Computed values

compound  space group  method  result  experiment
Rb2KYF6  P21/c  r2SCAN meta-GGA  density 3.47 g/cm³; energy above competing phases -2 meV/atom; cohesive energy 4.75 eV/atom  -
Y-Fe-Ni compound Y₂Fe₂Ni₁₅  #166  DFT (PBE)  density 8.03 g/cm³; energy above competing phases 30 meV/atom; cohesive energy 4.92 eV/atom; states at Fermi level 1.14 per eV per atom  -
CaLi₂Po₂  #164  DFT (PBE)  density 5.36 g/cm³; cohesive energy 3.05 eV/atom  -
Pu-Ga-Al compound Pu₃Ga₄Al₅  #123  r2SCAN meta-GGA  density 8.22 g/cm³; cohesive energy 3.67 eV/atom; states at Fermi level 0.72 per eV per atom  -
K2NaAlF6  Fm-3m  r2SCAN meta-GGA  density 3.04 g/cm³; energy above competing phases -47 meV/atom; cohesive energy 4.64 eV/atom  density 2.99 g/cm³ (elpasolite, given as specific gravity)
NaUO3  Pnma  r2SCAN+U  density 7.27 g/cm³; energy above competing phases -59 meV/atom  density 7.2 g/cm³ (orthorhombic CaTiO3 type, X-ray density, X-ray powder diffraction)
neodymium copper silicide NdCuSi  #194  DFT (PBE)  density 6.39 g/cm³; energy above competing phases -65 meV/atom; states at Fermi level 0.51 per eV per atom  -
Ba3PbN  Pm-3m  DFT (PBE)  density 6.06 g/cm³; energy above competing phases 35 meV/atom; cohesive energy 3.27 eV/atom; states at Fermi level 1.32 per eV per atom  -
CaTcAsH  P4/nmm  r2SCAN meta-GGA  density 5.50 g/cm³; cohesive energy 4.06 eV/atom; states at Fermi level 0.307 per eV per atom  -
neptunium rhodium arsenide Np₂Rh₁₀As₇  #139  DFT (PBE)  density 10.48 g/cm³; energy above competing phases 24 meV/atom; cohesive energy 5.15 eV/atom; states at Fermi level 0.65 per eV per atom  -
AsH₃  #198  r2SCAN+D4  density 2.13 g/cm³; energy above competing phases 88 meV/atom  AsH3 (phase not stated): density 1.96 g/cm³ (103 K)
calcium copper oxide Ca₂CuO₃  #47  r2SCAN meta-GGA  density 4.26 g/cm³; energy above competing phases 23 meV/atom; cohesive energy 5.16 eV/atom  Ca2CuO3 (Immm): density 4.28 g/cm³ (single crystal, directly measured density)